Ca2Ge(PO4)2·2H2O (P-1) | DFT-r2SCAN | Ge 4s electron count per atom (filled states): 1.9 | barycentre of the filled part of the Ge 4s band referenced to the valence band edge E_v: -4.91 eV | Ge 4p electron count per atom (filled states): 1.0 | barycentre of the filled part of the Ge 4p band referenced to the valence band edge E_v: -5.13 eV | H 1s electron count per atom (filled states): 0.4 | barycentre of the filled part of the H 1s band referenced to the valence band edge E_v: -8.26 eV
GaIrBa2 (R3m) | r2SCAN+rVV10 | Ga 4p electron count per atom (filled states): 2.5 | E_F-referenced center of mass of the occupied Ga 4p partial DOS: -2.66 eV
Cu4Ni2Y3 (C2/m) | DFT-r2SCAN | Y 4d electron count per atom (filled states): 2.2 | E_F-referenced center of mass of the occupied Y 4d partial DOS: -2.44 eV | Ni 3d electron count per atom (filled states): 8.9 | E_F-referenced center of mass of the occupied Ni 3d partial DOS: -1.65 eV | Cu 3d electron count per atom (filled states): 9.7 | E_F-referenced center of mass of the occupied Cu 3d partial DOS: -3.32 eV
V2Nb3Si3 (P63/mcm) | DFT-r2SCAN | Nb 4d electron count per atom (filled states): 4.4 | E_F-referenced center of mass of the occupied Nb 4d partial DOS: -2.37 eV | V 3d electron count per atom (filled states): 4.0 | E_F-referenced center of mass of the occupied V 3d partial DOS: -1.96 eV | Si 3p electron count per atom (filled states): 2.9 | E_F-referenced center of mass of the occupied Si 3p partial DOS: -3.66 eV
PbBi2F8 (C2/m) | DFT-r2SCAN | Bi 6p electron count per atom (filled states): 0.9 | barycentre of the filled part of the Bi 6p band referenced to the valence band edge E_v: -4.15 eV | F 2p electron count per atom (filled states): 5.6 | barycentre of the filled part of the F 2p band referenced to the valence band edge E_v: -2.76 eV
YRuSn (Pnma) | DFT-r2SCAN | Sn 5p electron count per atom (filled states): 2.7 | E_F-referenced center of mass of the occupied Sn 5p partial DOS: -3.00 eV
V2O5 (vanadia) (P-1) | DFT-r2SCAN | V 3d electron count per atom (filled states): 2.9 | barycentre of the filled part of the V 3d band referenced to the valence band edge E_v: -3.29 eV | O 2p electron count per atom (filled states): 4.7 | barycentre of the filled part of the O 2p band referenced to the valence band edge E_v: -2.29 eV
C12H12Br2N2Zn (P-1) | r2SCAN+rVV10 | N 2p electron count per atom (filled states): 3.7 | barycentre of the filled part of the N 2p band referenced to the valence band edge E_v: -4.38 eV | H 1s electron count per atom (filled states): 0.7 | barycentre of the filled part of the H 1s band referenced to the valence band edge E_v: -5.29 eV | Zn 3d electron count per atom (filled states): 10 | barycentre of the filled part of the Zn 3d band referenced to the valence band edge E_v: -4.72 eV
PdNi3Ti2HfAs4 (Pm) | DFT-r2SCAN | Pd 4d electron count per atom (filled states): 9.1 | E_F-referenced center of mass of the occupied Pd 4d partial DOS: -4.18 eV | As 4s electron count per atom (filled states): 1.6 | E_F-referenced center of mass of the occupied As 4s partial DOS: -12.32 eV | As 4p electron count per atom (filled states): 3.8 | E_F-referenced center of mass of the occupied As 4p partial DOS: -4.50 eV
Nb3AgO8 (Cm) | DFT-r2SCAN | Ag 4d electron count per atom (filled states): 9.8 | barycentre of the filled part of the Ag 4d band referenced to the valence band edge E_v: -1.30 eV | Nb 4d electron count per atom (filled states): 2.5 | barycentre of the filled part of the Nb 4d band referenced to the valence band edge E_v: -4.42 eV | O 2p electron count per atom (filled states): 4.8 | barycentre of the filled part of the O 2p band referenced to the valence band edge E_v: -3.19 eV
Mo2InCuO8 (C2/c) | DFT-r2SCAN | Mo 4d electron count per atom (filled states): 3.4 | barycentre of the filled part of the Mo 4d band referenced to the valence band edge E_v: -6.10 eV | O 2p electron count per atom (filled states): 4.8 | barycentre of the filled part of the O 2p band referenced to the valence band edge E_v: -4.71 eV
Zn20Ru2U (Fd-3m) | DFT-r2SCAN | U 6d electron count per atom (filled states): 4.6 | E_F-referenced center of mass of the occupied U 6d partial DOS: -2.13 eV | U 5f electron count per atom (filled states): 2.9 | E_F-referenced center of mass of the occupied U 5f partial DOS: -0.50 eV | Ru 4d electron count per atom (filled states): 8.1 | E_F-referenced center of mass of the occupied Ru 4d partial DOS: -2.27 eV
Ba2AgZnSn2 (P-6m2) | DFT-r2SCAN | Ba 5p electron count per atom (filled states): 6.0 | E_F-referenced center of mass of the occupied Ba 5p partial DOS: -13.59 eV | Ag 4d electron count per atom (filled states): 9.8 | E_F-referenced center of mass of the occupied Ag 4d partial DOS: -4.67 eV | Zn 3d electron count per atom (filled states): 10 | E_F-referenced center of mass of the occupied Zn 3d partial DOS: -7.18 eV
In3Ti9O2 (C2) | DFT-r2SCAN | O 2p electron count per atom (filled states): 4.9 | E_F-referenced center of mass of the occupied O 2p partial DOS: -7.36 eV
Ba5Sn2As6 (Pbam) | r2SCAN+rVV10 | Ba 5p electron count per atom (filled states): 6.0 | barycentre of the filled part of the Ba 5p band referenced to the valence band edge E_v: -13.27 eV | Sn 5s electron count per atom (filled states): 1.3 | barycentre of the filled part of the Sn 5s band referenced to the valence band edge E_v: -7.79 eV | Sn 5p electron count per atom (filled states): 2.4 | As 4s electron count per atom (filled states): 1.8
Hf2Fe3Ge (R-3m) | DFT-r2SCAN | Hf 5d electron count per atom (filled states): 3.2 | E_F-referenced center of mass of the occupied Hf 5d partial DOS: -2.34 eV | Fe 3d electron count per atom (filled states): 6.8 | E_F-referenced center of mass of the occupied Fe 3d partial DOS: -2.41 eV | Ge 4s electron count per atom (filled states): 1.3 | E_F-referenced center of mass of the occupied Ge 4s partial DOS: -9.85 eV
Nb14TaZr (Cmmm) | DFT-r2SCAN | Zr 4d electron count per atom (filled states): 3.1 | E_F-referenced center of mass of the occupied Zr 4d partial DOS: -1.60 eV | Ta 5d electron count per atom (filled states): 3.9 | E_F-referenced center of mass of the occupied Ta 5d partial DOS: -1.60 eV | Nb 4d electron count per atom (filled states): 4.2 | E_F-referenced center of mass of the occupied Nb 4d partial DOS: -1.63 eV
Rh9Ta2Ti (P4/mmm) | DFT-r2SCAN | Ti 3d electron count per atom (filled states): 2.7 | E_F-referenced center of mass of the occupied Ti 3d partial DOS: -2.35 eV | Ta 5d electron count per atom (filled states): 3.7 | E_F-referenced center of mass of the occupied Ta 5d partial DOS: -3.30 eV | Rh 4d electron count per atom (filled states): 8.2 | E_F-referenced center of mass of the occupied Rh 4d partial DOS: -2.97 eV
RuRbO4 (I41/a) | DFT-r2SCAN | Rb 4p electron count per atom (filled states): 6.0 | barycentre of the filled part of the Rb 4p band referenced to the valence band edge E_v: -9.94 eV | Ru 4d electron count per atom (filled states): 5.2 | barycentre of the filled part of the Ru 4d band referenced to the valence band edge E_v: -6.78 eV | O 2p electron count per atom (filled states): 4.7 | barycentre of the filled part of the O 2p band referenced to the valence band edge E_v: -4.04 eV
DyNiSb2 (P4/nmm) | DFT-r2SCAN | Dy 5d electron count per atom (filled states): 2.3 | E_F-referenced center of mass of the occupied Dy 5d partial DOS: -2.90 eV | Ni 3d electron count per atom (filled states): 9.0 | E_F-referenced center of mass of the occupied Ni 3d partial DOS: -1.84 eV | Sb 5s electron count per atom (filled states): 1.6 | E_F-referenced center of mass of the occupied Sb 5s partial DOS: -9.77 eV
Mo7La7O30 (R-3) | r2SCAN+U | La 5d electron count per atom (filled states): 1.0 | barycentre of the filled part of the La 5d band referenced to the valence band edge E_v: -4.71 eV | La 4f electron count per atom (filled states): 0.2 | barycentre of the filled part of the La 4f band referenced to the valence band edge E_v: -3.60 eV | Mo 4d electron count per atom (filled states): 3.4 | barycentre of the filled part of the Mo 4d band referenced to the valence band edge E_v: -5.73 eV
ZnCuCsTe2 (Cmme) | r2SCAN+rVV10 | Te 5s electron count per atom (filled states): 1.8 | barycentre of the filled part of the Te 5s band referenced to the valence band edge E_v: -10.85 eV | Te 5p electron count per atom (filled states): 5.0 | barycentre of the filled part of the Te 5p band referenced to the valence band edge E_v: -2.14 eV
AlInNi2 (P4/mmm) | DFT-r2SCAN | Ni 3d electron count per atom (filled states): 9.0 | E_F-referenced center of mass of the occupied Ni 3d partial DOS: -2.00 eV | In 5s electron count per atom (filled states): 1.0 | E_F-referenced center of mass of the occupied In 5s partial DOS: -6.92 eV | In 5p electron count per atom (filled states): 2.4 | E_F-referenced center of mass of the occupied In 5p partial DOS: -4.30 eV
Ag3CrO4Cl (P4/nmm) | DFT-r2SCAN | Ag 4d electron count per atom (filled states): 9.9 | barycentre of the filled part of the Ag 4d band referenced to the valence band edge E_v: -2.16 eV | Cr 3d electron count per atom (filled states): 3.9 | barycentre of the filled part of the Cr 3d band referenced to the valence band edge E_v: -4.81 eV | Cl 3p electron count per atom (filled states): 5.5 | barycentre of the filled part of the Cl 3p band referenced to the valence band edge E_v: -3.98 eV